First-principles data

Compound; Symmetry; System; Method; Remark; Result
NiAuSe2; Amm2; at 1.5 GPa; GGA-PBEsol; -; "longest distance from Se to its first shell of neighbours 2.534 Å; change in volume -2.135 %"
ordered GaP0.5As0.5; P3m1; -; GGA-PBEsol; -; hole mass (harmonic mean over directions) 0.162 m_e
NiCo3Fe4; P4/mmm; -; PET-OMat-S (machine-learned potential); -; elastic constant C44 110.9 GPa
BiNbLi2O6; R-3; -1% biaxial strain in the (11-20) plane; PET-MAD-S 1.6 (machine-learned potential); without LO-TO splitting; top optical phonon 801 cm-1